Simulation summary

Al3C4Hf2 (space group #194), interstitial Be (Be_{i}); r²SCAN; binding energy of a single interstitial Be atom -2.42 eV; change in cell volume induced by one extra beryllium atom 5.7 Å3; net cell magnetic moment change ΔM for one added Be atom 0.00 Bohr magnetons
Ti3P-type Nb3Si (space group P42/n), interstitial Be; r²SCAN; binding energy of a single interstitial Be atom -1.34 eV; change in cell volume induced by one extra beryllium atom 9.3 Å3; net cell magnetic moment change ΔM for one added Be atom 0.00 Bohr magnetons
Cu3N5Sr6 (space group #105), interstitial Be (Be_{i}); r²SCAN (remark: with one N atom pushed out of its site, with the framework broken); binding energy of a single interstitial Be atom -0.42 eV
C5Ta2Zr3 (space group #166), interstitial Be (Be_{i}); r²SCAN; binding energy of a single interstitial Be atom -2.69 eV; change in cell volume induced by one extra beryllium atom 8.9 Å3; net cell magnetic moment change ΔM for one added Be atom 0.00 Bohr magnetons
GeN2Sc3 (space group #194), interstitial Be (Be_{i}); r²SCAN; binding energy of a single interstitial Be atom -0.87 eV; change in cell volume induced by one extra beryllium atom 5.2 Å3; net cell magnetic moment change ΔM for one added Be atom 0.00 Bohr magnetons
Ru2Sc3Zn (space group #123), interstitial Be (Be_{i}); r²SCAN; binding energy of a single interstitial Be atom -1.57 eV; change in cell volume induced by one extra beryllium atom 13.8 Å3; net cell magnetic moment change ΔM for one added Be atom 0.00 Bohr magnetons
C4Ti2V3 (space group #12), interstitial Be (Be_{i}); r²SCAN; binding energy of a single interstitial Be atom -2.10 eV; change in cell volume induced by one extra beryllium atom 6.9 Å3; net cell magnetic moment change ΔM for one added Be atom 0.00 Bohr magnetons
Sr3Mg4Si4 (space group Immm), interstitial Be; r²SCAN (remark: with the framework broken); binding energy of a single interstitial Be atom -1.53 eV
Sb5Sc6Te (space group #12), interstitial Be (Be_{i}); r2SCAN+rVV10 (remark: sensitive to the k-mesh); binding energy of a single interstitial Be atom -1.31 eV
GeHf2N (space group #194), interstitial Be (Be_{i}); r²SCAN; binding energy of a single interstitial Be atom -0.28 eV; change in cell volume induced by one extra beryllium atom 4.6 Å3; net cell magnetic moment change ΔM for one added Be atom 0.00 Bohr magnetons
NiAs-type titanium monosulfide, interstitial Be (Be_{i}); r²SCAN; binding energy of a single interstitial Be atom -1.57 eV; change in cell volume induced by one extra beryllium atom 5.0 Å3; net cell magnetic moment change ΔM for one added Be atom 0.00 Bohr magnetons
orthorhombic lutetium molybdate, interstitial Be (Be_{i}); r²SCAN; binding energy of a single interstitial Be atom -0.03 eV; change in cell volume induced by one extra beryllium atom -6.8 Å3; net cell magnetic moment change ΔM for one added Be atom 2 Bohr magnetons